DFT results

Task: estimate the harmonic transition-state theory on rev-vdW-DF2 result for the surface reaction CH3C(O)O* + O* ⟶ CH2C(O)O* + OH* on the Mo(110) slab (remark: this method missed its lab check on barriers).
Answer: base-10 logarithm of the per-site forward rate constant in s⁻¹ at 200 °C and unit coverages -1.2, base-10 logarithm of the per-site forward rate constant in s⁻¹ at 300 °C and unit coverages 1.2, base-10 logarithm of the per-site forward rate constant in s⁻¹ at 400 °C and unit coverages 2.9 and log10 of the reverse rate coefficient in s⁻¹ per surface site at 300 °C, for unit coverages of the reacting species 9.1

Q: What does harmonic transition-state theory on optB88-vdW//rev-vdW-DF2 give for the surface reaction Ru(CH2CHCHCH2)(CO)3* + O* ⟶ Ru(CH2CHCHCH2)(CO)2* + CO2* on the Ru(0001) slab (remark: the same calculation in rev-vdW-DF2 missed its lab check on barriers; the saddle is only one stage's, and another may be higher; DFT didn't follow the whole path)?
A: The base-10 logarithm of the per-site forward rate constant in s⁻¹ at 200 °C and unit coverages is -10.1, the base-10 logarithm of the per-site forward rate constant in s⁻¹ at 300 °C and unit coverages is -6.0, the base-10 logarithm of the per-site forward rate constant in s⁻¹ at 400 °C and unit coverages is -3.1 and the log10 of the reverse rate coefficient in s⁻¹ per surface site at 300 °C, for unit coverages of the reacting species is 6.8.

Q: What does harmonic transition-state theory on RPBE//rev-vdW-DF2 give for the reaction Rh(cyclo[CH2CHCHCHCHCH])(MeCp)* → Rh(MeCp)* + cyclo[CH2CHCHCHCHCH]* on Rh(111) (remark: the barrier may be too low, as DFT didn't follow the whole path; the barrier may be far too high, as the path may not begin at the reactant's lowest pose)?
A: The log10 of the forward rate coefficient in s⁻¹ at 200 °C is 7.2, the log10 of the forward rate coefficient in s⁻¹ at 300 °C is 8.2, the log10 of the forward rate coefficient in s⁻¹ at 400 °C is 8.9 and the log10 of the reverse rate coefficient in s⁻¹ per surface site at 300 °C, for unit coverages of the reacting species is -3.1.